DFT results

[r2SCAN+rVV10] clean Ir(111), band of the in-plane vibration of H bonded to three Ir (the highest in wavenumber of 3 such; 2 modes per cell) at the reacting site after the step SiH3* → SiH2* + H* (earlier: SiH4 dissociates at its bond to H), supercell cross-section 1.0 nm² (remark: one H had left the Si atom beforehand, which the equation doesn't show; the product may have lower forms): relative weight of the specified vibration in the band = 73 %
[r2SCAN+rVV10] amorphous SiO2 with 4.1 OH per nm², band of the rock of CH2 bonded to C and N (mixed with the rock of CH2 bonded to two C; bend of OH bonded to Si; the higher in wavenumber of 2 such; one mode per cell) at the reacting site after the step O-H* + SiMe3(NC4H8) → O-SiMe2(NC4H8)* + CH4, 1.5 nm² cell (remark: one small patch, and a learned potential made the glass; the product may have lower forms): relative weight of the specified vibration in the band = 38 %
[r2SCAN+rVV10] hydroxylated monoclinic HfO2(001), with 7.6 bridging OH per nm², band of the bend of OH bonded to two Hf (mixed with the antisymmetric Hf-O stretch of O bonded to three Hf; the 4th highest in wavenumber of 4 such; one mode per cell) at the reacting site before the step O-H* + (O)2HfCl2* → (O)3HfCl* + HCl (earlier: HfCl4 binds at O-H and loses Cl as HCl, then the grafted group loses Cl as HCl to another O-H; one surface proton had also moved), 1.1 nm² cell (remark: less sure, as it couples to atoms that were held): relative weight of the specified vibration in the band = 54 %
[r2SCAN+rVV10] β-phase Si₃N₄ (0001) surface with areal densities of 6.0 NH₂/nm² and 6.0 NH/nm², band of the Mo-C stretch of C bonded to Mo and O (mixed with the torsion of NH2 bonded to Si; the lower in wavenumber of 2 such; one mode per cell) at the reacting site after the step Mo(CO)6 → Mo(CO)5* + CO, supercell cross-section 1.5 nm² (remark: the product may have lower forms; less sure, as it couples to atoms that were held): relative weight of the specified vibration in the band = 68 %